{"formula": "S diffusion along the coincidence interface of Cu(111) with Al-terminated wurtzite AlN(0001)", "case": "matched at 13:9 surface cells, rotated by 13.9°, AlN strained by -2.2% and -2.2%", "xc": "RPBE", "remark": "the same calculation in r2SCAN missed its lab check; an idealized interface", "E_m of the substitutional S–Cu vacancy pair along [-101] [eV]": 1.04, "E_m of the substitutional S–Cu vacancy pair along [1-21] [eV]": 1.04, "E_m of the S interstitial/interstitialcy along [-101] [eV]": 0.46, "E_m of the S interstitial/interstitialcy along [1-21] [eV]": 0.46}